| Compound | Space group | System | Functional | Remark | Result |
|---|---|---|---|---|---|
| amorphous oxide of Ga and Zn in the atomic ratio 5:1 | - | O vacancy holding one H (charge 0; as H on metal; the missing O was bonded to 3 Ga; nearest metals Ga at 1.7 Å, Ga at 2.2 Å, Ga at 2.3 Å, Zn at 3.2 Å and Ga at 3.5 Å) | HSE | not checked against measurements; a learned potential made the glass | energy relative to the mean of the two neighbouring charge states (positive if this form is never stable) 0.51 eV |
| Mo native oxide (a-MoO3 model, OH density 4.1 nm⁻²) versus a-SiO2 (OH density 4.1 nm⁻²) | - | initial uptake of dichlorobis(cyclopentadienyl)hafnium with no inhibitor, at 10 Pa precursor | transition-state theory on r2SCAN+rVV10 (no better than guessing on published processes) | this method missed its lab check on sticking probabilities; first steps on ideal surfaces, not a film's selectivity; one patch of a glass that a learned potential made; the limits are for a further step that takes 1 s or no time; the reference surface relaxed to a lower form; the slab has a lower form; this approach missed its lab check on selectivity; uptake on SiO2 may be too low; uptake on oxidised Mo is rough | lower limit of log10 of the uptake rate on oxidised Mo over that on SiO2 (150 °C) 0.0; upper limit of log10 of the uptake rate on oxidised Mo over that on SiO2 (150 °C) 2.0 |
| rhombohedral LaAlO3 | - | N interstitial migration, path: the lowest for long-range travel, charge -1 | GGA-PBEsol | rough, as the host's stress is far from linear; a rival form or path lies close; not checked against measurements | lowest principal value of the saddle's elastic dipole less the ground state's orientation average (positive if it expands the crystal) -10.1 eV; middle principal value of the saddle's elastic dipole less the ground state's orientation average (positive if it expands the crystal) 4.8 eV; highest principal value of the saddle's elastic dipole less the ground state's orientation average (positive if it expands the crystal) 11.4 eV |
| gas-phase dissociative ionization e⁻ + HfI(NMe2)2 → Hf(NMe2)2 + I⁺ + 2 e⁻ | - | - | ωB97M-V//ωB97X-D3(BJ) | not checked against measurements; includes a large, rough spin-orbit shift | thermochemical threshold energy at 0 K 13.91 eV |
| amorphous form of InGaZnO4 | - | O atom (bonded to 2 In and 2 Zn; 3.04 Å from the defect) at an O vacancy holding one H (charge +1; as H on metal; the missing O was bonded to 1 In and 2 Ga; nearest metals Ga at 1.9 Å, Ga at 2.1 Å, In at 2.3 Å, Zn at 2.8 Å and Zn at 3.1 Å) | LAK on r2SCAN geometries | such values missed their lab check; a learned potential made the glass; includes a lasting rearrangement of the glass | quadrupole coupling C_Q of ¹⁷O 1.45 MHz |
| WSi2 | I4/mmm | free-standing 0.23 nm thick (110) film, 1 atomic layer | PBEsol on rescaled r2SCAN geometries | this method missed its lab check on elements' work functions | work function 4.84 eV |
| Zr2Ni12P7 | P-6 | geometry optimized at the r²SCAN level | GGA-PBEsol | - | ballistic conductance per area (across the (0001) plane) 0.243 ×10¹⁵ S/m²; ballistic conductance per area (across the (10-10) plane) 0.144 ×10¹⁵ S/m²; ballistic conductance per area (across the (11-20) plane) 0.143 ×10¹⁵ S/m²; ballistic conductance per area (across the (10-11) plane) 0.237 ×10¹⁵ S/m² |
| Cu | Fm-3m | free-standing (111) slab, 4.95 nm thick,, 24-layer slab at 300 K, current in the [1-21] direction | r²SCAN | not checked against measurements | ballistic conductance per width 68.7 G₀/nm; ballistic conductance per cross-sectional area 1.07 ×10¹⁵ S/m²; ratio to the bulk's ballistic conductance per area 0.952; ratio to the bulk's conductivity (at the same constant relaxation time) 0.928 |
| SiF3–NH2 in an aqueous environment | - | reactant, before attack at the bond written as a dash | B3LYP-D4/C-PCM | - | Si-N distance (bond to the leaving group) 1.658 Å |
| low quartz (SiO2) | - | substitutional Mg impurity at the Si site adjacent to the O vacancy (MgSi–VO), lowest-energy structure taken separately for each charge | r²SCAN | its two charges lie on unlike sites or axes; not checked against measurements | transition level above valence band (-1/-2) 4.46 eV; pressure coefficient of the transition level's height above the valence band (-1/-2) -30 meV/GPa; pressure coefficient of the transition level's depth below the conduction band (-1/-2) 124 meV/GPa |
| decomposition of adsorbed SiH3Cl to adsorbed SiH3 and adsorbed Cl on silicon-terminated CoSi2(111) with 16.1 preadsorbed silicon atoms per square nanometer | - | 1.12 nm² of surface per periodic cell | RPBE//rev-vdW-DF2 | the reactant is unbound in this method, so this means little | activation barrier from the adsorbed reactant 1.00 eV |
| isolated slab with 8 metal-atom layers built from bulk Fm-3m ZrO2 in the (110) orientation | - | adsorbate density 3 H2O/36 Å² on each face | PBEsol on r2SCAN+rVV10 geometries | not checked against measurements; the film left that phase as it relaxed, and what it became depends on the search; some molecules are loosely bound and turn easily; sensitive to the arrangement of H | magnitude of the difference between its faces' vacuum levels 0.00 eV |
| isolated slab of 8 cation layers cleaved from bulk Fm-3m fluorite CeO2 parallel to (110) | - | uncovered surfaces | one-shot HSE06 on r2SCAN+rVV10 orbitals and geometries | not checked against measurements; one-shot gaps come out too wide in this compound; the k-mesh can miss a band edge | electron affinity (from the bulk band edge, mean of both faces) 1.61 eV |
| adsorbate-free W(110) surface | - | ordered monolayer of the phosphonic acid C6H7O3P (R-PO(OH)2 → RPO3* + H2, R = phenyl), packing density 4.72 molecules/nm², 2 per supercell | optB88-vdW on rev-vdW-DF2 geometries | not checked against measurements; noisy by about 0.05 eV | work function of the uncoated surface 5.06 eV |
| amorphous In-Ga-Zn oxide (In:Ga:Zn = 4:2:3) | - | In atom (bonded to 5 O; 2.93 Å from the defect) at interstitial H (charge -1; as H on metal; nearest metals In at 1.8 Å, Zn at 1.8 Å, Ga at 2.8 Å, In at 2.9 Å and Zn at 3.0 Å) | r²SCAN | such values missed their lab check, which had only other elements; a learned potential made the glass; usually not the lowest form at this charge | quadrupole coupling C_Q of ¹¹⁵In -306 MHz; field-gradient asymmetry η 0.87 |
| orthorhombic antipolar ZrO2 (space group No. 61, Pbca) containing magnesium on 3.12% of its cation sites and charge-balancing oxygen vacancies on 1.56% of its O sites | - | fully relaxed, single Zr31MgO63 SQS | r2SCAN+rVV10 | not checked against measurements | energy relative to the polar Pca21 phase -10.5 meV per formula unit |